DFT results

HfSi4C5 (Cm); GFN1-xTB (tight binding) (remark: doubtful); electron effective mass: 1.03 m_0
Li2TiWF12 (R-3m), -1.5% biaxial strain in the (0001) plane; PBE+D3(BJ); atomic volume: 15.6 Å^3/atom
YCu4Al8 (I4/mmm); DFT-PBE; electronic density of states near the Fermi level (within about 0.4 eV): 0.277 states/eV per atom
Sr2Bi2O5 (P2_1/c), on the lattice of Ba2Bi2O5; DFT-PBE; mean nearest-neighbour distance: 2.239 angstrom; ⟨d⟩ from the Sr site to its 5 NNs: 2.673 angstrom